Simulation summary

DFT-PBEsol run on ordered Ta1.5Nb1.5Ga [Pmm2] finished: volume per atom = 16.8 Å³/atom
r2SCAN+D3(BJ) run on ZrSnS3Se [P3m1], +1.5% biaxial strain in the (0001) plane finished: lattice strain perpendicular to the (0001) planes = -0.982 %
PET-OMAD-S (machine-learned potential) run on ordered MgGe0.5Si0.5N2 [Pc] finished: volume per atom = 11.2 Å³/atom
MACE-MPA-0 (machine-learned potential) run on ordered Hf0.4Zr0.6O2 [I4/mmm] finished: C44 = 44.11 GPa, polycrystalline Poisson's ratio ν (Hill average) = 0.331, longitudinal sound velocity v_l (polycrystalline) = 6.768 km/s, S-wave velocity of the polycrystalline material = 3.401 km/s, θ_D from the mean sound velocity = 507.2 K